Computed values

Q: What does r2SCAN+rVV10 give for the (011) facet of Cs2MgGeTe4 (Fddd)?
A: The surface energy is 0.2 J/m².

Task: estimate the r²SCAN result for the (302) facet of CaFe2O4-type BaGd2O4.
Answer: surface energy 1.0 J/m²

Q: What does r²SCAN give for the (0001) facet of Ge4Se3 (P-31m)?
A: The surface energy is 0.4 J/m².

Task: estimate the r²SCAN result for the (0001) facet of LiHfCdB3 (P-3m1).
Answer: surface energy 0.5 J/m²

Q: What does r2SCAN+rVV10 give for the (01-1) facet of LiLa3Y3Al3Se14 (P1)?
A: The surface energy is 0.8 J/m².

Task: estimate the r²SCAN result for the (110) facet of Rb2CdZn2GeTe6 (C2/c).
Answer: surface energy 0.3 J/m²

Task: estimate the r²SCAN result for the (10-13) facet of Zn2In (P6_3/mmc).
Answer: surface energy 0.4 J/m²

Task: estimate the r2SCAN+rVV10 result for the (11-20) facet of RbPbAu3Si2Te6 (P312).
Answer: surface energy 0.3 J/m²

Task: estimate the r2SCAN+rVV10 result for the (111) facet of SiPF7 (P2_13).
Answer: surface energy 0.1 J/m²

Task: estimate the r2SCAN+rVV10 result for the (10-10) facet of Te3S (P3_121).
Answer: surface energy 0.2 J/m²

Task: estimate the r²SCAN result for the (101) facet of Ba3Sr2Ge2N6 (C2/c).
Answer: surface energy 0.9 J/m²

Q: What does r2SCAN+rVV10 give for the (0001) facet of ThS2 (P-3m1)?
A: The surface energy is 0.1 J/m².

Task: estimate the r²SCAN result for the (001) facet of CaCd2(O2)3 (Pbca).
Answer: surface energy 0.7 J/m²

Task: estimate the r²SCAN result for the (001) surface of orthorhombic ZnSb (Pbca).
Answer: surface energy 0.4 J/m²

Task: estimate the r²SCAN result for the (211) surface of Cs2WO3(TeO3) (P213) (remark: perhaps lowered by a distortion).
Answer: surface energy 0.3 J/m²

Task: estimate the r2SCAN+U result for the (100) facet of NiAs2O4 (P4_2/mbc).
Answer: surface energy 0.5 J/m²